{"compound": "Al3InP2O10", "space_group": "P1", "method": "r2SCAN+rVV10", "remark": "doubtful: it includes the strain energy of another functional's geometry", "formation energy referenced to the P-1 phases of In2PO5 and Al2PO5 [meV atom⁻¹]": -124.5}